First-principles data

Calculations on Co2NiPd5 in P2/m with EAM (force field) yield a G_H of 57.89 GPa, a polycrystalline Young's modulus (Hill) of 157.5 GPa, a maximum zone-centre vibrational frequency of the computational cell of 256.3 cm-1, a mixing energy relative to CoNi3 and CoPd3 in the R-3m structure of 23.20 meV/atom, a Poisson's ratio (Hill) of 0.360 and a polycrystalline longitudinal sound velocity of 4.953 km/s.
With SevenNet-l3i5+D3(BJ) (machine-learned potential), we obtain for ordered In0.5GaAl0.5S3 in C2/c a G_H of 28.66 GPa, a polycrystalline Young's modulus (Hill) of 75.87 GPa, a Poisson's ratio (Hill) of 0.323, a polycrystalline longitudinal sound velocity of 5.312 km/s, a speed of sound (shear waves, polycrystal) of 2.714 km/s and a Debye temperature (elastic) of 332.4 K.